Simulation summary

* Ti<sub>8</sub>V<sub>2</sub>Fe in C2/m, monoclinic: r2SCAN resistivity times mean free path along worst axis 35.3 ×10⁻¹⁶ Ω m², spin polarisation of current 4 %
* SrMnN<sub>3</sub> in Cmcm, orthorhombic: r2SCAN resistivity times mean free path along worst axis 239 ×10⁻¹⁶ Ω m²